Measurements on HfN (Fm-3m) find a work function of 3.7 eV. At the PW91 level, the (001) face of rock-salt hafnium mononitride [Fm-3m, #225] (9.1 Å thick film) shows a work function of 2.3 eV.
At the r²SCAN level, a (001)-oriented film of MgHg2 (≈14-Å-thick layer with the outermost Hg substituted by Ag, indices in the ordered crystal's lattice basis) shows a work function of 4.1 eV.
At the GGA-PBEsol level, the (10-10) surface of SrAs [P-62m] (7.1 Å film) shows a work function of 2.9 eV.
In experiments on NiSi (Pnma), the work function is 4.82 eV. According to GGA-PBEsol, the (001) surface of B20 NiSi [P213] (8.9 Å film) has a work function of 4.8 eV.
According to rev-vdW-DF2, an atomically thin sheet of Zn3SiSe [P3m1, #156] (1 layer thick) (remark: doubtful) has a work function of 4.7 eV.
According to LDA, the (11-20) face of B2AsSb [R3m, #160] (5.3 Å thick film) has a work function of 5.5 eV.
According to r²SCAN, the (10-10) surface of Ni3C [R-3c] (5.2 Å film) has a work function of 4.9 eV.
At the r²SCAN level, the (100) face of ThCoSi3 [I4mm, #107] (12.4 Å thick film) shows a work function of 3.9 eV.
According to RPBE, a (100)-oriented film of TaWGe2Si2 (≈8-Å-thick layer with the outermost Ge substituted by Zr, indices in the ordered crystal's lattice basis) has a work function of 3.0 eV.
At the LDA level, the (100) face of TiNiGe2 [Pmn21, #31] (5.8 Å thick film) shows a work function of 4.7 eV.
According to GGA-PBEsol, I substituting for Te (next to 2 Bi and 1 Sb) in a sheet of BiSbTe3 (1 in 12) (remark: doubtful) has a work function of 4.1 eV.
According to PBE+D3(BJ), the (10-10) face of NiAs-type AuSn (11.3 Å thick film) has a work function of 4.3 eV.